r²SCAN predicts that the As–B complex (As_N–B_Ga) in alpha-GaN (charge +2, C1 symmetry, local vibrational mode: the 3rd highest of 8, mostly of atoms other than the defect's B) (remark: may lie within the host's longitudinal optical band) has an isotopic shift Δν in the harmonic approximation (¹⁰B relative to ¹¹B at the B atom of the defect) of 3.5 cm-1.

r²SCAN gives the N–Si complex (N_O–Si_Hf) in o-HfO2 (Pca2_1, orthorhombic) (charge +1, at a 3-fold site of O, C1 symmetry, local vibrational mode: the 3rd highest of 3) (remark: its lab check passed, but had no case like this; may lie within the host's longitudinal optical band) an isotopic shift Δν in the harmonic approximation (³⁰Si relative to ²⁸Si at the Si atom of the defect) of -3.2 cm-1, a Δω_harm (¹⁴N → ¹⁵N at the defect N) of -5.7 cm-1 and a change in harmonic vibrational frequency on ¹⁸O labelling of one ¹⁶O lying 1.67 Å from the Si of the defect of -19.8 cm-1.

r²SCAN predicts that the C–Se complex (C_P–Se_P) in ZB InP (charge 0, Cs symmetry, local vibrational mode: the highest of 3, mainly a stretch of In-C) has a ¹²C→¹³C isotope shift of the harmonic frequency for the defect's C atom of -20.5 cm-1.